one-shot HSE06 on r2SCAN+rVV10 orbitals and geometries predicts that a freestanding (011)-oriented ZrO2 thin film 8 cation layers thick, cut from the ferroelectric orthorhombic Pca2_1 phase (polar axis c, 1×2 cell, with 3 × (F⁻ added on the positive face and O replaced by F on the negative face) per 76 Å² cell) (remark: not checked against measurements; includes the effect of the field from its faces' net charge; it may have no barrier to the lower form; rough, as the bare film leaves this phase; only metastable) has a reaction energy ΔE_r of the bare film with HF, releasing H2O, per pair of charges placed on the faces (negative if exothermic) of -1.771 eV. ωB97M-V//ωB97X-D3(BJ) gives the gas-phase addition of H2O to RuO4 to form RuO3(OH)2 (remark: not checked against measurements; a species has a lower, rearranged form) a ΔH of reaction at 298 K of 104.1 kJ/mol, a Gibbs free energy of reaction at 100 °C and 1 bar of 153.9 kJ/mol, a Gibbs free energy of reaction at 200 °C and 1 bar of 167.5 kJ/mol, a Gibbs free energy of reaction at 300 °C and 1 bar of 181.0 kJ/mol and a Gibbs free energy of reaction at 400 °C and 1 bar of 194.3 kJ/mol. rev-vdW-DF2 gives the decomposition of surface-bound BCl2 to surface-bound BCl and chlorine adatom on W(110) (remark: not checked against measurements) a Δ_rE for separately adsorbed species of -1.19 eV. HSE06-D3//r2SCAN+rVV10 predicts that NF3 adsorbed on dried amorphous SiO2, with strained, exposed Si and 1.4 free OH per nm² (coverage 0.69 per nm², intact) (remark: the same calculation in r2SCAN+rVV10 missed its lab check; one small patch, and a learned potential made the glass; the surface is metastable, as it has a lower form; at best metastable, as a reacted form is lower in r2SCAN+rVV10) has an adsorption energy, negative when adsorption is favourable of -0.21 eV. r2SCAN+rVV10 gives Rh adatom on free-standing 1H-phase MoS2 monolayer under 2% biaxial tension with a top-face and a bottom-face S vacancy placed as close as possible (where it lands, in a periodic sheet of 79 atoms) a highest occupied eigenvalue aligned to the electrostatic vacuum potential on the atom's side of -5.73 eV and a lowest unoccupied level relative to vacuum on the atom side of -5.03 eV. HSE06 on r2SCAN+rVV10 geometries predicts that a freestanding (111)-oriented HfO2 thin film 3 cation layers thick, cut from the ferroelectric orthorhombic Pca2_1 phase (polar axis c, with 4 H2O taken up on each face and 1 × (H⁺ taken off on the positive face and H⁺ added on the negative face) per 45 Å² cell) (remark: this method missed its lab check; some molecules are loosely bound and turn easily; sensitive to the arrangement of H; the k-mesh can miss a band edge) has an IE from the bulk valence band edge (P⁺ face) of 6.96 eV and an IP (bulk VBM, P⁻ surface) of 6.03 eV. TASK on r2SCAN geometries predicts that ZnO (P63mc) with Nb on 2.08% of the Zn sites (8.8×10²⁰ cm⁻³) (periodic array of neutral dopants, at the undoped r2SCAN lattice, site symmetry m, no spin-orbit coupling) (remark: the same calculation in HSE06 missed its lab check; another form is close in energy, and other methods may prefer it; dopant states pin the Fermi level, so the carrier count is an estimate) has a calculated doping-induced band gap change between the host-like band edges of -0.041 eV. HSE06 on r2SCAN+rVV10 geometries gives wurtzite ZnO with Cd on 41.7% of the cation sites (stress-free, one quasi-random Zn28Cd20O48 cell, uniform polarization reversal through the layered hexagonal structure) (remark: not checked against measurements) a polarisation switching barrier of 103.8 meV per formula unit. ωB97M-V/C-PCM//B3LYP-D4 gives the aqueous oxidation of the Si-Si bond of Si(OH)3-SiH2BH3⁻ (a cluster model of boron-doped silicon) by H2O2 (3 further explicit waters, etchant at 1 mol/L, multistep oxidation) (remark: this method missed its lab check; a lower path may exist) a Gibbs free energy of activation ΔG‡ at 25 °C for the greatest climb from the reactants or any previously reached minimum of 130.4 kJ/mol and a log10 of the Eyring rate constant per bond (s⁻¹) at 25 °C and 1 M etchant of -10.1. transition-state theory on optB88-vdW//r2SCAN+rVV10 predicts that the reaction [C6H6N]* + Mo(C6H6)2 → [C6H6N]Mo(C6H6)* + C6H6 at a full inhibitor layer of aniline (bound by aniline + OH* → C6H6N* + H2O; 4.5 per nm²) on amorphous Al2O3 with 7.2 OH/nm² (1.11 nm² cell, gas at 10 Pa) (remark: not checked against measurements; a higher saddle may lie on the way; a structure isn't fully relaxed; from a constrained structure, not a true saddle; one patch of a glass that a learned potential made; the slab has a lower form; with estimated vibrations) has a base-10 logarithm of the reactive sticking coefficient, 250 °C of -48.9. a collision-limit estimate on PBE0-D3(BJ) gives the gas-phase reaction TaCpCl4 → TaCpCl3 + Cl (remark: not checked against measurements) a log10 of the upper limit to the high-pressure-limit rate constant (s⁻¹) at 200 °C of -17.2, a log10 of the upper limit to the high-pressure-limit rate constant (s⁻¹) at 300 °C of -11.0 and a log10 of the upper limit to the high-pressure-limit rate constant (s⁻¹) at 400 °C of -6.7. a collision-limit estimate on PBE0-D3(BJ) gives the gas-phase reaction InEtCl2 → InEtCl + Cl (remark: not checked against measurements) a log10 of the upper limit to the high-pressure-limit rate constant (s⁻¹) at 200 °C of -23.9, a log10 of the upper limit to the high-pressure-limit rate constant (s⁻¹) at 300 °C of -16.7 and a log10 of the upper limit to the high-pressure-limit rate constant (s⁻¹) at 400 °C of -11.6. transition-state theory on r2SCAN-D4//PBE0-D3(BJ) gives the gas-phase reaction BH2(OtBu) → BH2(OH) + Me2C=CH2 (remark: not checked against measurements) a log10 k∞ (s⁻¹) at 200 °C of -8.1, a log10 k∞ (s⁻¹) at 300 °C of -4.2 and a log10 k∞ (s⁻¹) at 400 °C of -1.4. TASK gives interstitial H near the interface of nitrided SiO2 on 4H-SiC(11-20) (5.3 Å into the 4H-SiC from interface 2, bonded to 1 C + 1 Si at charge +1, bonded to 4 Si at charge -1) (remark: one site in one model; a metastable level in HSE06; the same calculation in HSE06 missed its lab check) an ε(+1/0) − E_VBM, 4H-SiC of 2.24 eV. r2SCAN+rVV10 on rescaled rev-vdW-DF2 geometries predicts that the F_Si defect 0.6 Å beneath the Co/Si-terminated (100) surface of CoSi (F relaxes off the site) (remark: the same calculation in rev-vdW-DF2 missed its lab check on pure metals; the slab may have a lower magnetic state; metastable, as the impurity lies lower away from the site) has a seg. energy (ref. like site at depth 4.4 Å, negative favors this site) of -2.70 eV. r2SCAN+rVV10 gives the reaction Br(g) → Br(surface) on aluminum (110) surface, bare before adsorption, with 6.7 × 10¹⁴ Br atoms/cm² adsorbed (0.90 nm² cell) (remark: this method missed its lab check) a mean reaction energy between zero coverage and this coverage of -3.32 eV.